As measured, LiCl (Fm-3m) has a formation enthalpy of -97.7 kcal/mol (single crystal, 298 K). According to r2SCAN meta-GGA, B1 LiCl has an enthalpy of formation of -2.08 eV atom⁻¹.
At the DFT (PBE) level, CuFeSe2 (P3m1) shows an enthalpy of formation of -0.10 eV atom⁻¹.